1. gold aluminum tin selenide (AuAlSnSe4) [#5], I-4 atomic arrangement: TASK 50th-percentile optical transition energy 5.164 eV
2. Cd3Ga3Si2SbO14 [#150]: PBEsol 50th-percentile optical transition energy 9.139 eV